Simulation summary

r2SCAN run on PbMoCSn (space group Pmm2, No. 25) finished: density of states within about 0.2 eV of the Fermi energy = 0.538 states/eV per atom, average electron speed at the Fermi level = 4.055 10⁵ m/s